Calculations on amorphous SiO2 deposited on GaN(10-10) with r2SCAN with dielectric-dependent hybrid r2SCAN band edges (remark: a learned potential made the glass; not checked against measurements) yield a valence band offset (barrier for holes from GaN into SiO2) of 2.61 eV and an IPE barrier Φe of 7.06 eV. Experimentally, the interface of GaN with SiO2 has a valence band offset of 2 eV (GaN's edge is the higher, plasma oxidation of Si, XPS). Calculations on GdSi2 on top of Si(001), with segregated Sr with r²SCAN yield an interface energy per unit area of 0.55 J/m².